Crystal; Case; Method; Remark; Outward kinetic energy left to the Cl once it has escaped (estimated after a recoil of 5.041 eV) [eV]; Outward kinetic energy left to the Cl once it has escaped (estimated after a recoil of 5.978 eV) [eV]
rearranged form of bare β-Ga2O3(010), then modified (O replaced by 2 Cl: 2.9 per nm²); recoil ejection of Cl from the surface, topmost Cl, bonded to 1 surface Ga atom, initial velocity along the outward normal, 1.37 nm² supercell, T = 0 K; r2SCAN molecular dynamics; not checked against measurements; 0.11; 1.31